LDA predicts that Bi3InS3Se3 (R3m) (+1% biaxial strain in the (001) plane) has a hole mass (harmonic mean over directions) of 0.672 m_e.
LDA predicts that W4S5Se3 (P3m1) has a hole mass (harmonic mean over directions) of 0.743 m_e.
PBEsol predicts that SnGeSiN4 (Pm) (-3.6% biaxial strain parallel to (100)) (remark: doubtful) has a hole mass (harmonic mean over directions) of 2.267 m_e.
PBEsol predicts that 8H-ZnS (P63mc) (+2% biaxial strain in the (0001) plane, other dimensions held) has a hole mass (harmonic mean over directions) of 0.358 m_e, an energy relative to the unstrained cell of 8.019 meV/atom and a mean in-plane stress, positive in tension of 3.454 GPa. Experimentally, unstrained ZnS (phase not stated) has a hole mass of 0.58 m_e.
PBE+D3(BJ) predicts that Ga3P2As (Imm2) has a hole mass (harmonic mean over directions) of 0.198 m_e.
rev-vdW-DF2 gives SnPb4STe4 (R3m) (remark: doubtful) a hole mass (harmonic mean over directions) of 0.103 m_e.
PBE gives GeZrSi2O8 (I-4m2) a hole mass (harmonic mean over directions) of 2.090 m_e.
PBE predicts that ScIn2AlO6 (R3) (remark: doubtful) has a hole mass (harmonic mean over directions) of 2.215 m_e.
PBE+U gives Li2VNbO6 (R-3) a hole mass (harmonic mean over directions) of 2.043 m_e.
r2SCAN predicts that Mg4CBr4 (I4/mmm) (at 6 GPa) (remark: doubtful) has a hole mass (harmonic mean over directions) of 0.564 m_e.
PBE predicts that a 2D sheet of indium monosulfide (InS) (uniaxial strain ε_yy = +0.75%, y in-plane and ⊥ shortest lattice vector) (remark: doubtful) has a hole mass (harmonic mean over directions) of 3.510 m_e.
PBEsol+U predicts that KLaTi2O6 (Fm-3m) (remark: doubtful) has a hole mass (harmonic mean over directions) of 1.220 m_e.
r2SCAN gives SnGeSiTe6 (Cc) a hole mass (harmonic mean over directions) of 0.520 m_e.
r2SCAN predicts that SnGe3Se4 (Pm) has a hole mass (harmonic mean over directions) of 0.360 m_e.
optB88-vdW predicts that oldhamite (calcium sulphide) (-0.75% biaxial strain parallel to (001)) has a hole mass (harmonic mean over directions) of 0.496 m_e, an energy relative to the unstrained cell of 1.433 meV/atom and a mean in-plane stress, positive in tension of -1.208 GPa.
PBE predicts that Ba2Al4AsP3 (P21) (ε_[100] = -0.5%, uniaxial) has a hole mass (harmonic mean over directions) of 0.678 m_e, an energy relative to the unstrained cell of 0.110 meV/atom and a uniaxial stress, positive in tension of -0.280 GPa.